We ran DFT (LDA) on AgInTeS (space group I212121, orthorhombic) (remark: doubtful: it includes the strain energy of another functional's geometry) and found that its E_mix (ref. AgInTe2 and AgInS2, both I-42d) is 32.77 meV atom⁻¹.